DFT results

HSE06+BSE predicts that θ-aluminium oxide in C2/m, monoclinic (uniaxial [100] strain of +2.4%, laterally clamped) has an index of refraction n at a wavelength of 589 nm accounting for electron-hole attraction of 1.795. In experiments on unstrained Al2O3 (phase not stated), the refractive index is 1.765.
LDA predicts that YAuNi in Imma (remark: doubtful: it includes the strain energy of another functional's geometry) has an E_form of -0.54 eV atom⁻¹.
HSE06 gives TiTaGaC in P-3m1, trigonal (+3% (0001) biaxial strain, out-of-plane dimension fixed) a calculated bandgap energy of 0.00 eV.
HSE06 predicts that CaMgAu2 in P4/mmm has an incompressibility of 63 GPa.
PBEsol gives Na4GaBr5 in I4/m, tetragonal an incompressibility of 22 GPa.
LDA gives CaMn2As2 in P-3m1, trigonal ((0001) in-plane biaxial strain of +1%) (remark: not the ground state) a D(E) averaged from about 0.2 eV below to about 0.2 eV above EF of 1.390 states/eV per atom, a spin polarization P close to the Fermi level of -35.96 % and a maximum spin magnetic moment on a single atom of 3.718 μ_B.
PET-OMat-S+D3(BJ) (machine-learned potential) predicts that CuTlI4 in I-4, tetragonal has an E_form of -0.51 eV atom⁻¹.
PET-OMAD-S (machine-learned potential) predicts that Hg2ZnSeTe2 in Imm2 (-3.6% uniaxial strain along [100]) has a strain energy of 5.277 meV/atom and a stress along the uniaxial loading direction (positive for tension) of -1.572 GPa.